formula; symmetry; system; theory; remark; surface energy [J/m2]; measured
RhSi(010) slab; P21/c, no. 14; film 9.2 angstroms in thickness; PW91; doubtful: it includes the strain energy of another functional's geometry; 1.67; -
PbSO3; Pnma; (001) surface, 13.5 Å film; PBEsol; -; 0.25; -
Ga5P4As(100) slab; Imm2, no. 44; film 5.9 angstroms in thickness; PW91; doubtful: it includes the strain energy of another functional's geometry; 0.76; -
GaAlSb2(11-20) slab; R3m, no. 160; film 13.0 angstroms in thickness; PET-OMAD-S+D3(BJ) (machine-learned potential); -; 0.82; -
Al2GeSiO7; Cm; (010) surface, 11.8 Å film; r2SCAN+D3(BJ)-ATM; -; 2.02; -
rutile ZnF2(001) slab; -; film 4.7 angstroms in thickness; r²SCAN; -; 0.92; -
RuAl2Co(110) slab; Fm-3m, no. 225; film 8.2 angstroms in thickness; PBEsol; -; 2.56; -
TiNbC2; R-3m; (10-10) surface, 4.5 Å film; PBE; doubtful: it includes the strain energy of another functional's geometry; 3.92; -
CoPt2Ni(110) slab; Pmmm, no. 47; film 8.7 angstroms in thickness; PET-OMat-S (machine-learned potential); -; 1.70; -
ScAlN2; P3m1; (11-20) surface, 10.0 Å film; PBE; doubtful: it includes the strain energy of another functional's geometry; 1.48; -
TiGeO4; Cmmm; (010) surface, 9.6 Å film; WC; doubtful: it includes the strain energy of another functional's geometry; 1.16; -
AgCuS(100) slab; Cmcm, no. 63; film 5.8 angstroms in thickness; LDA; doubtful: it includes the strain energy of another functional's geometry; 0.58; -
beta-Ge3N4; P63/m; (0001) surface, 6.1 Å film; LDA; -; 2.31; -
CaC2(001) slab; I4/mmm, no. 139; film 9.5 angstroms in thickness; LDA; doubtful: it includes the strain energy of another functional's geometry; 0.93; -
Co; Fm-3m; (001) surface, 8.7 Å film; revPBE; doubtful: it includes the strain energy of another functional's geometry; 2.30; Co (Fm-3m): mean surface energy 1.95 J/m² (solid-vapour, near melting point)
Ca4P2O(100) slab; I4/mmm, no. 139; film 9.0 angstroms in thickness; r²SCAN; -; 0.91; -